trigonal BaLuP2O8 (P-3m1), under biaxial strain of -2% in the (0001) plane by BEEF-vdW -> volume 16.0 Å3/atom